MoTlOF2 [Imma], C2/m order by TM => density of states N(E) averaged over approximately E_F ± 0.4 eV 0.479 states/eV per atom
Fe2Co2Ni5Au3 [Cm] by HSE06 => density of states N(E) averaged over approximately E_F ± 0.4 eV 0.295 states/eV per atom, spin polarisation of the electronic states near the Fermi level -30.43 %, largest on-site spin moment 3.458 Bohr magnetons
Ta2TiNb12 [I4/m], -0.75% uniaxial strain along [001] by r2SCAN => density of states N(E) averaged over approximately E_F ± 0.4 eV 1.380 states/eV per atom, strain-induced change in total energy 0.438 meV per atom, longitudinal stress in uniaxial tension (+) or compression (−) -1.107 GPa
CuCo2Al3 [I4/mmm] by rev-vdW-DF2 => density of states N(E) averaged over approximately E_F ± 0.4 eV 0.503 states/eV per atom
Pt5S2Se4Te4 [P3m1] by HSE06+D3(BJ) => density of states N(E) averaged over approximately E_F ± 0.4 eV 0.234 states/eV per atom
ZrV2SnSe8 [P-3m1], spins ferromagnetic by rev-vdW-DF2 => density of states N(E) averaged over approximately E_F ± 0.4 eV 0.530 states/eV per atom, spin polarisation of the electronic states near the Fermi level 63.00 %, largest on-site spin moment 1.269 Bohr magnetons
Hf4NbCrN6 [Amm2] by PBEsol+SOC (remark: doubtful: the run may have ended in a false, metastable or unconverged electronic or spin state) => density of states N(E) averaged over approximately E_F ± 0.4 eV 0.529 states/eV per atom, largest on-site spin moment 0.001 Bohr magnetons
ordered Ir2Si0.5Ge0.5 [Pmn21], +5.4% shear strain between [100] and [001] by HSE06 => density of states N(E) averaged over approximately E_F ± 0.4 eV 0.343 states/eV per atom, strain-induced change in total energy 15.17 meV per atom, shear component of the stress tensor 6.491 GPa
TaW3S7Te [P3m1] by rVV10 => density of states N(E) averaged over approximately E_F ± 0.4 eV 0.226 states/eV per atom, polycrystalline shear modulus in the Voigt-Reuss-Hill approximation 33.36 GPa, VRH Young's modulus 83.66 GPa, C11 200.1 GPa, C12 50.64 GPa, C13 12.75 GPa
Mo4Rh8Co3Ir [Cm] by HSE06 => density of states N(E) averaged over approximately E_F ± 0.4 eV 0.423 states/eV per atom, spin polarisation of the electronic states near the Fermi level 12.25 %, largest on-site spin moment 2.234 Bohr magnetons
Ru6Al5Si [Cmmm] by mBEEF => density of states N(E) averaged over approximately E_F ± 0.4 eV 0.624 states/eV per atom
HgSn2Zn3O6 [P4mm] by MS2 => density of states N(E) averaged over approximately E_F ± 0.4 eV 0.192 states/eV per atom